Calculated properties

* hydroxylated hexagonal La₂O₃(0001) (10.0 OH nm⁻²), reaction O-H* + Zr(NMe2)4 → O-Zr(NMe2)3* + HNMe2 (first ligand exchange), 1.20 nm² supercell: HSE06-D3(BJ)//r2SCAN+rVV10 (remark: not checked against measurements; includes a rearrangement after desorption) energy cost of desorbing the gaseous product from the surface -0.26 eV
* bare GaAs(110) slab, etch step *AsH2 + *AsH → *As + AsH3(g) (AsH3 forming from AsH2 and a neighbouring AsH; once the site has reacted with 3 HF), cell area 1.35 nm²: r2SCAN+rVV10 (remark: not checked against measurements; a better way to the gas may need less; the product's form varies between like surfaces; the reference surface relaxed to a lower form) energy required to desorb the volatile reaction product 1.04 eV
* RuAl(110) with 4.0 fluorine atoms per square nanometre on the terrace, etch step *RuF + *F → RuF2(g) (the Ru is an adatom, and takes F from the terrace), 1.00 nm² supercell: r2SCAN+rVV10 (remark: not checked against measurements; its electronic state is in doubt; r2SCAN+rVV10's magnetism here may be an artefact; the open-shell product is less sure) desorption energy of the gaseous reaction product 3.47 eV
* clean (100) surface of TiN, etch step *NH2 + *NH → *N + NH3(g) (NH3 forming from NH2 and a neighbouring NH; once the site has reacted with 3 HF), 1.16 nm² supercell: r2SCAN+rVV10 (remark: not checked against measurements; a better way to the gas may need less; the reference surface relaxed to a lower form) desorption energy of the gaseous reaction product 1.62 eV